compound & symmetry & system & functional & remark & result & observed \\
\hline
monoclinic As2Se3 & P21/c & Pb substituting for As (site 2 of 2), 1 in 16 & HSE06+D3(BJ) & - & calculated widest gap in the density of states around E_F 1.598 eV; calculated energy of the lowest unoccupied state relative to the highest occupied state 0.000 eV & undoped As2Se3 (P21/c): band gap = 1.8 eV \\
ZnCd₂MgTeS₃ & Cm & - & SCAN+rVV10 & - & CBM effective mass 0.18 mₑ & - \\
Ca₄As₇P & Cm & - & HSE06 & - & calculated VBM–CBM gap 0.00 eV & - \\
RhIn5 & Pmma & Sn substituting for In (site 1 of 4), 1 in 20 & MACE-MPA-0 (machine-learned potential) & - & substitutional energy 0.13 eV & - \\
GaSe & C2/m & 2D form, 2 layers & HSE06+D3(BJ) & - & IP 5.97 eV & GaSe (phase not stated): ionisation energy = 5.4 eV \\
In₃ZrHf₂ & - & thin (010)-oriented layer, about 13 Å thick ({110} on the underlying tetragonal axes) & HSEsol+SOC & - & DOS near E_F (about ±0.2 eV) 0.515 states/eV per atom & - \\
Mg3VRh4 & R-3m & (10-10) surface, 6.2 Å film & r²SCAN & - & work function φ 4.05 eV & - \\
(100) Sn₂NiMg surface & Cmmm & 11.5 Å film & GAM & - & DOS near E_F (about ±0.2 eV) 0.543 states/eV per atom & - \\
ilmenite TiNiO₃ & - & La(Ti) defect, 1 in 8 & PBE0 & not the ground state & calculated widest gap in the density of states around E_F 3.571 eV; calculated energy of the lowest unoccupied state relative to the highest occupied state 0.000 eV; total magnetic moment per cell 15 μ_B; highest spin magnetic moment among all atomic sites 1.731 μ_B & - \\
IrCs₄S₂O₂ & P-1 & - & WC & - & DOS near E_F (about ±0.4 eV) 0.528 states/eV per atom; degree of spin polarisation around E_F 42.95 %; highest spin magnetic moment among all atomic sites 0.360 μ_B & - \\
TiIr2In & P4/mmm & (110) surface, 4.2 Å film & r²SCAN & - & E_surf 1.94 J m-2 & - \\
Cu₃Li₁₂Se₂Br₁₃ & P1 & close pair & r²SCAN & - & shortest Se–Se distance 2.514 Å & - \\
Ba2CaCu2ZnO6 & P4/mmm & neutral Zn interstitial, 48-atom cell & r²SCAN & - & DOS near E_F (about ±0.4 eV) 0.118 states/eV per atom & - \\
Ni₃Pt₂Co₂ & I4/mmm & - & EAM (force field) & without LO-TO splitting & top zone-centre optical mode 296 cm^-1 & - \\
Bi-I & - & Sb(Bi) defect, 1 in 32 & LAK & doubtful & DOS near E_F (about ±0.4 eV) 0.122 states/eV per atom & - \\
(001) monoclinic MnGeO₃ surface & - & 7.7 Å film & PBEsol & not the ground state & work function φ 4.72 eV & - \\
HgSnCs₂Br₆ & R-3 & Brᵢ× defect, 30-atom cell, from the pure elements & PBEsol & doubtful & formation enthalpy 0.00 eV & - \\
Ba₂CN₂Br₂ & C2/m & Te(Br) defect, 1 in 8 & HSE06 & - & calculated widest gap in the density of states around E_F 2.974 eV; calculated energy of the lowest unoccupied state relative to the highest occupied state 1.375 eV; total magnetic moment per cell 1 μ_B; highest spin magnetic moment among all atomic sites 0.654 μ_B & - \\
Sn2PtS6 & C2/m & - & r2SCAN+D3(BJ)+SOC & - & CBM effective mass 0.48 mₑ & - \\
SrO₂ & Cmcm & Rb(Sr) defect, 1 in 12 & PBE0 & - & calculated widest gap in the density of states around E_F 2.826 eV; calculated energy of the lowest unoccupied state relative to the highest occupied state 2.306 eV; total magnetic moment per cell 1 μ_B; highest spin magnetic moment among all atomic sites 0.343 μ_B & - \\
YLa₃Ba₄Te₈ & R-3m & Laᵢ× defect, 32-atom cell & r²SCAN & - & DOS near E_F (about ±0.4 eV) 0.548 states/eV per atom & - \\
Mg₅S₄Se & I4/mmm & - & SG4 & - & elastic Debye temperature θ_D 524.8 K & - \\
NiCu₅Pt₂Fe₂ & Pm & - & PBEsol & - & net magnetic moment μ 0.60 Bohr magnetons per atom & - \\
Pd₂Co₃ & P6₃/mmc & In(Pd) defect, 6.25% In & TM & - & DOS near E_F (about ±0.4 eV) 0.878 states/eV per atom; degree of spin polarisation around E_F -63.79 %; total magnetic moment per cell 48.38 μ_B; highest spin magnetic moment among all atomic sites 1.997 μ_B & - \\
Pt₃RhBa₈ & R-3m & Oᵢ× defect, 24-atom cell, from the pure elements & MACE-MPA-0 (machine-learned potential) & - & formation enthalpy -3.85 eV & - \\
SnZn₂Ru₄Ge & P4/mmm & Pb(Sn) defect, 1 in 4 & PET-OMat-S (machine-learned potential) & - & substitutional energy 1.52 eV & - \\
Cr₂LaSi₂C & P4/mmm & Mo(Cr) defect, 1 in 8 & HSE06 & doubtful & substitutional energy -5.01 eV & - \\
Hg₃Cd₂Se₃Te₂ & Cm & Cl(Se) defect (site 3 of 3), 1 in 9 & N12 & doubtful & substitutional energy -0.38 eV & - \\
GaCr₃Mn₂S₈ & R-3m & Cr(S)× defect (next to 2 Cr, 1 Ga and 1 Mn), 28-atom cell & vdW-DF & - & calculated energy of the lowest unoccupied state relative to the highest occupied state 0.000 eV & - \\
orthorhombic SiSe₂ & - & Mo(Si) defect, 1 in 12 & r2SCANh & - & calculated energy of the lowest unoccupied state relative to the highest occupied state 1.215 eV & - \\
Rb2MgClBr3 & Immm & - & PBEsol & - & G_Hill 8.95 GPa; polycrystalline Young's modulus (Hill) 23.32 GPa; ν_H 0.303; longitudinal sound speed in the polycrystalline material 3.003 km s⁻¹; polycrystalline shear wave velocity 1.596 km s⁻¹ & - \\
AuAgK₂S₂ & Amm2 & - & HISS & - & calculated VBM–CBM gap 2.13 eV & - \\